Formula  Symmetry  Case  Method  Remark  H binding energy (one added atom) [eV]  Change in cell volume induced by one extra hydrogen atom [Å³]  Difference in total cell magnetic moment (with minus without one interstitial H atom) [Bohr magnetons]
ErNiAl2  Cmcm  interstitial H  DFT (r2SCAN)  4f moments left out  0.29  0.7  0.00
TbPdSb₂  No. 129  H interstitial defect  DFT (r2SCAN)  4f moments left out  -0.64  3.0  0.00